At the transition-state theory on rev-vdW-DF2//r²SCAN+rVV10 (no better than guessing on published processes) level, the initial uptake of bis(ethylcyclopentadienyl)ruthenium with no inhibitor on θ-TaN(0001), with a full layer of NH in the places of the next N versus methylated amorphous SiO2 (a model of SiOCH), with 2.8 Si-CH3 and 1.4 OH per nm² (precursor at 10 Pa) (remark: this method missed its lab check on sticking probabilities; first steps on ideal surfaces, not a film's selectivity; one patch of a glass that a learned potential made; the limits are for a further step that takes 1 s or no time; the slab may have a lower form; this approach missed its lab check on selectivity; uptake on SiOCH may be too high) shows a lower limit of log10 of the uptake rate on NH-covered TaN over that on SiOCH (150 °C) of -13.8 and a upper limit of log10 of the uptake rate on NH-covered TaN over that on SiOCH (150 °C) of -10.9.